{"formula": "TaCo2Sn", "sg": "Fm-3m", "xc": "r²SCAN", "remark": "doubtful", "atomic volume [Å3/atom]": 14.6}